Simulation summary

HSE06 on r2SCAN geometries run on InGaZnO4 quenched into the amorphous state at 270 K ps⁻¹, O atom (bonded to 2 In and 1 Zn; 3.15 Å from the defect) at an O vacancy holding one H (charge -1; as H on metal; the missing O was bonded to 2 In and 1 Zn; nearest metals In at 1.9 Å, In at 2.0 Å, In at 2.6 Å, Ga at 3.2 Å and Ga at 3.3 Å) (remark: such values missed their lab check; a learned potential made the glass; metals trap two of the electrons, and in HSE06 such forms are almost never as stable as charge +1; includes a lasting rearrangement of the glass) finished: C_Q(¹⁷O) = 4.28 MHz